Computed values

Na$_3$Sr$_3$SbAs$_2$ (P-62m, #189) by r2SCAN+rVV10 → Sr NQCC (absolute value) 42.5 MHz, highest Sr NQR frequency 7.08 MHz, main component V$_{zz}$ of the EFG tensor at Sb -12.2 ×10²¹ V/m², quadrupole asymmetry parameter for antimony 0.00, Sb NQCC (absolute value) 160 MHz, highest Sb NQR frequency 48.0 MHz
BaAuF6 (C2/m) by r2SCAN meta-GGA → computed energy gap 1.29 eV